crystal  space group  case  experiment  theory  result
ordered Mg0.625Hg0.375S0.5Se0.5  R3m  (0001) plane strained biaxially by +3%  -  GGA-PBE  lattice constant a 4.333 Å; lattice constant c 80.69 Å; calculated density 4.433 g/cc; average distance from each atom to its closest neighbor 2.573 Å; d_min(Mg–first shell) 2.465 Å; longest Mg–neighbour distance in the first coordination sphere 2.625 Å
ordered Sn0.25Ge0.25Si0.5O2  Pm  at 5 GPa  -  GGA-PBE  lattice constant a 4.368 Å; unit-cell parameter b 2.875 Å; lattice constant c 8.918 Å; calculated density 5.567 g/cc; average distance from each atom to its closest neighbor 1.837 Å; d_min(Ge–first shell) 1.874 Å
ordered PbSe0.5Te0.5  R-3m  -  -  GGA-PBEsol  lattice constant a 4.435 Å; lattice constant c 21.71 Å; calculated density 8.362 g/cc; average distance from each atom to its closest neighbor 3.102 Å
Ba2YTaF12  C222  +1% [010] uniaxial strain  -  GGA-PBEsol  lattice constant a 7.701 Å; unit-cell parameter b 11.50 Å; lattice constant c 5.534 Å; calculated density 5.235 g/cc; average distance from each atom to its closest neighbor 2.137 Å; d_min(Ba–first shell) 2.613 Å
ScInO3  R3c  -  -  GGA-PBEsol  lattice constant a 5.410 Å; lattice constant c 14.44 Å; calculated density 5.657 g/cc; average distance from each atom to its closest neighbor 2.074 Å
rocksalt RbBr  Fm-3m  -  a = 6.889 Å (fcc, 298 K), density 3.4 g/cm³  GGA-PBE  lattice constant a 7.022 Å; calculated density 3.173 g/cc; average distance from each atom to its closest neighbor 3.511 Å
Li3V6O13  C2/m  -  -  PBE+U  lattice constant a 12.01 Å; unit-cell parameter b 3.994 Å; lattice constant c 10.35 Å; conventional-cell β 100.6 degrees
TiVO4  P2_1/c  -  -  GGA-PBE  lattice constant a 5.455 Å; unit-cell parameter b 4.613 Å; lattice constant c 5.452 Å; calculated density 4.365 g/cc; average distance from each atom to its closest neighbor 1.923 Å; conventional-cell β 115.5 degrees
Al5InGa2Sb2As6  Pm  +1% uniaxial strain along [010]  -  GGA-PBEsol  lattice constant a 5.800 Å; unit-cell parameter b 4.181 Å; lattice constant c 16.55 Å; calculated density 4.477 g/cc; average distance from each atom to its closest neighbor 2.494 Å; d_min(In–first shell) 2.606 Å
Rb2AgSbCl6  Fm-3m  -  -  r²SCAN  lattice constant a 10.61 Å; calculated density 3.410 g/cc; average distance from each atom to its closest neighbor 2.863 Å; d_min(Ag–first shell) 2.668 Å; longest Ag–neighbour distance in the first coordination sphere 2.668 Å
ordered Sn0.5Si0.5O2  P2  -  -  GGA-PBEsol  lattice constant a 5.747 Å; unit-cell parameter b 5.249 Å; lattice constant c 8.390 Å; calculated density 4.191 g/cc; average distance from each atom to its closest neighbor 1.719 Å; conventional-cell β 98.06 degrees
MgFe3Cr8O16  P-4m2  -  -  PBE+U  lattice constant a 6.020 Å; lattice constant c 8.553 Å
hexagonal NiSe  P6_3/mmc  (0001) plane strained biaxially by +1%  unstrained NiSe (hexagonal, P63/mmc): density 7.2 g/cm³ (298 K); unstrained NiSe (sederholmite, nickeline type, P63/mmc): a = 3.65, c = 5.34 Å  GGA-PBEsol  lattice constant a 3.689 Å; lattice constant c 5.056 Å; calculated density 7.673 g/cc; average distance from each atom to its closest neighbor 2.477 Å; d_min(Se–first shell) 2.477 Å; longest Se–neighbour distance in the first coordination sphere 2.477 Å
Zr2N2O  P21/m  started as P21/m  -  GGA-PBE  lattice constant a 4.322 Å; unit-cell parameter b 3.478 Å; lattice constant c 8.751 Å; calculated density 5.819 g/cc; average distance from each atom to its closest neighbor 2.089 Å; conventional-cell β 100.6 degrees
TaNbCN  P4/mmm  (001) plane strained biaxially by +2.4%  -  r²SCAN  lattice constant a 3.212 Å; lattice constant c 4.412 Å; calculated density 10.94 g/cc; average distance from each atom to its closest neighbor 2.206 Å; d_min(Nb–first shell) 2.206 Å; longest Nb–neighbour distance in the first coordination sphere 2.271 Å
ordered Ge0.1875Si0.8125  Cm  -  -  GGA-PBE  lattice constant a 12.95 Å; unit-cell parameter b 3.909 Å; lattice constant c 13.53 Å; calculated density 2.870 g/cc; average distance from each atom to its closest neighbor 2.377 Å; conventional-cell β 100.0 degrees
La2WS6  R-3  at 1.5 GPa  -  GGA-PBE  lattice constant a 6.786 Å; lattice constant c 14.74 Å; calculated density 5.540 g/cc; average distance from each atom to its closest neighbor 2.484 Å
GaAlO3  R32  (0001) plane strained biaxially by +2%  -  GGA-PBEsol  lattice constant a 4.994 Å; lattice constant c 13.07 Å; calculated density 5.108 g/cc; average distance from each atom to its closest neighbor 1.920 Å; d_min(Al–first shell) 1.896 Å; longest Al–neighbour distance in the first coordination sphere 1.998 Å
InScNAs  P3m1  -  -  GGA-PBE  lattice constant a 3.885 Å; lattice constant c 6.389 Å; calculated density 4.945 g/cc; average distance from each atom to its closest neighbor 2.305 Å
CoNi3B2  C2  -  -  GGA-PBE  lattice constant a 6.534 Å; unit-cell parameter b 4.972 Å; lattice constant c 6.532 Å; calculated density 8.135 g/cc; average distance from each atom to its closest neighbor 2.112 Å; conventional-cell β 99.10 degrees
Ag  Fm-3m  -  a = 4.08 Å, density 10.5 g/cm³ (bulk)  r²SCAN  lattice constant a 4.106 Å; calculated density 10.35 g/cc; average distance from each atom to its closest neighbor 2.903 Å
MgSiN2  R3m  +3% biaxial strain in the (0001) plane  unstrained MgSiN2 (Pna21): density 3.12 g/cm³ (X-ray density, X-ray powder diffraction)  GGA-PBE  lattice constant a 3.191 Å; lattice constant c 15.82 Å; calculated density 2.870 g/cc; average distance from each atom to its closest neighbor 1.816 Å; d_min(Si–first shell) 1.653 Å; longest Si–neighbour distance in the first coordination sphere 1.653 Å
ordered In0.75Ga0.25P  Amm2  at 6 GPa  -  GGA-PBE  lattice constant a 4.021 Å; unit-cell parameter b 8.056 Å; lattice constant c 11.40 Å; calculated density 4.839 g/cc; average distance from each atom to its closest neighbor 2.421 Å; mean P-site bond distance (CN = 4) 2.467 Å
Si3GeC2  Cc  -2.4% biaxial strain in the (001) plane  -  r²SCAN  lattice constant a 5.670 Å; unit-cell parameter b 9.843 Å; lattice constant c 5.753 Å; calculated density 3.939 g/cc; average distance from each atom to its closest neighbor 1.950 Å; d_min(Si–first shell) 1.876 Å
W3MoSe8  Pmm2  +1.5% biaxial strain in the (010) plane  -  rev-vdW-DF2  lattice constant a 3.352 Å; unit-cell parameter b 12.98 Å; lattice constant c 5.807 Å; calculated density 8.404 g/cc; average distance from each atom to its closest neighbor 2.553 Å; d_min(Se–first shell) 2.548 Å
ordered Sr0.5Ca0.5Mo0.5W0.5O4  I-4  -  -  GGA-PBE  lattice constant a 5.402 Å; lattice constant c 11.84 Å; calculated density 5.149 g/cc; average distance from each atom to its closest neighbor 1.922 Å; d_min(Sr–first shell) 2.581 Å; longest Sr–neighbour distance in the first coordination sphere 2.611 Å
HfCoAs  Pnma  -  -  GGA-PBE  lattice constant a 6.466 Å; unit-cell parameter b 3.821 Å; lattice constant c 7.253 Å
WMoS4  -  sheet  -  GGA-PBEsol  lattice constant a 3.144 Å; unit-cell parameter b 5.445 Å; average distance from each atom to its closest neighbor 2.394 Å; thickness d from the bottommost to the topmost atom 3.126 Å; d_min(Mo–first shell) 2.393 Å; longest Mo–neighbour distance in the first coordination sphere 2.398 Å
ordered Ba0.5Sr0.5Ga4  C2/m  -2% [100] uniaxial strain  -  GGA-PBE  lattice constant a 11.51 Å; unit-cell parameter b 4.668 Å; lattice constant c 9.057 Å; calculated density 5.767 g/cc; average distance from each atom to its closest neighbor 2.774 Å; d_min(Ba–first shell) 3.471 Å
Si4C3Ge  Amm2  +2% [001] uniaxial strain  -  r²SCAN  lattice constant a 3.192 Å; unit-cell parameter b 6.628 Å; lattice constant c 9.628 Å; calculated density 3.603 g/cc; average distance from each atom to its closest neighbor 1.962 Å; d_min(Ge–first shell) 2.224 Å
scheelite-type ZrSiO4  -  (001) plane strained biaxially by +1%  unstrained ZrSiO4 (reidite, scheelite type, I41/a): density 5.16 g/cm³; unstrained ZrSiO4 (scheelite type, I41/a): a = 4.73, c = 10.48 Å  GGA-PBE  lattice constant a 4.820 Å; lattice constant c 10.52 Å; calculated density 4.982 g/cc; average distance from each atom to its closest neighbor 1.757 Å; d_min(O–first shell) 1.673 Å; longest O–neighbour distance in the first coordination sphere 1.673 Å
Al4HfZrC5  R3m  -3% biaxial strain in the (11-20) plane  -  GGA-PBE  lattice constant a 3.282 Å; lattice constant c 39.84 Å; calculated density 5.737 g/cc; average distance from each atom to its closest neighbor 2.044 Å; d_min(C–first shell) 1.902 Å; longest C–neighbour distance in the first coordination sphere 2.376 Å